{"formula": "CuAm2(SO4)2(TeO3)2", "sg": "P-1", "xc": "r2SCAN+U", "2p orbital population per O atom (occupied states)": 4.9, "barycentre of the filled part of the O 2p band referenced to the valence band edge E_v [eV]": -4.31}
{"formula": "Sr2CoNbO6", "sg": "Fm-3m", "xc": "r2SCAN+U", "C11 [GPa]": 357, "C12 [GPa]": 103, "C44 [GPa]": 110}
{"formula": "Mn2CuGe", "sg": "P4/mmm", "xc": "DFT-r2SCAN", "bulk modulus B_0 [GPa]": 101}
{"formula": "KNpS3", "sg": "Pm-3m", "xc": "r2SCAN+rVV10", "Re ε_r at 633 nm wavelength": 4.4, "dielectric loss factor ε″ at 633 nm wavelength": 5.2}